A15 Mo3Os: calculated and measured properties

Band gap: experiment: 0 eV (A15, a metal, no gap) | calculated: PBEsol+SOC 0.00 eV; PBE 0.00 eV; TPSS 0.00 eV; OFR2 0.00 eV; r²SCAN+rVV10 0.00 eV; WC 0.00 eV; PBEsol 0.00 eV; LDA 0.00 eV; r2SCAN 0.00 eV; optB86b-vdW 0.00 eV
Density: experiment: 13.1 g/cm³ (approximate) | calculated: r²SCAN+rVV10 13.03 g/cm³; r2SCAN 12.94 g/cm³; PBE 12.77 g/cm³; OFR2 13.09 g/cm³; PBEsol 13.15 g/cm³
Superconducting temperature: experiment: 12.65 K (A15); 12.7 K (A15); 13.1 K (A15); 12.1 K (A15, annealed at 1100 C, order parameter 0.85) | calculated: PBEsol + SOC, by Allen and Dynes formula 17 K; isotropic Eliashberg theory in PBEsol 15.9 K; PBEsol + SOC, by McMillan's formula 15 K; PBEsol + SOC 16 K; r²SCAN, by Allen and Dynes formula 18 K; anisotropic Eliashberg theory in PBEsol 16.6 K; r2SCAN 17 K; r²SCAN, by McMillan's formula 16 K